DFT results

amorphous multicomponent oxide with In, Ga and Zn cations in a mole ratio of 1:2:1, Zn atom (with a share of the trapped electrons; neighbours O at 2.00, 2.06 and 2.16 Å; nearest metal Zn at 2.53 Å; 6.23 Å from the defect) at interstitial H (charge -1; as a hydroxyl; nearest metals Ga at 2.5 Å, In at 2.7 Å, In at 3.0 Å, Ga at 3.1 Å and Zn at 3.1 Å) by r2SCAN (remark: not checked against measurements; a learned potential made the glass; it may ionize in a larger cell; metals trap two of the electrons, and in HSE06 such forms are almost never as stable as charge +1; without the cell's charged background, about 0.2 eV higher per unit of positive charge; with the core hole its sign may differ) -> Zn 1s binding energy shift in the initial-state approximation, relative to the Zn mean in the pristine film 0.23 eV, initial-state Zn 1s core-level binding energy shift relative to the same atom in the defect-free structure 0.01 eV
amorphous indium zinc oxide with an atomic In:Zn ratio of 1:5, Zn atom (bonded to 4 O; 3.71 Å from the defect) at an O vacancy holding one H (charge +1; as H on metal; the missing O was bonded to 2 In and 2 Zn; nearest metals Zn at 1.9 Å, In at 2.2 Å, In at 2.4 Å, Zn at 2.7 Å and Zn at 3.6 Å) by r2SCAN (remark: not checked against measurements; a learned potential made the glass; without the cell's charged background, about 0.2 eV higher per unit of positive charge; with the core hole its sign may differ) -> Zn 1s binding energy shift in the initial-state approximation, relative to the Zn mean in the pristine film 0.06 eV, initial-state Zn 1s core-level binding energy shift relative to the same atom in the defect-free structure -0.03 eV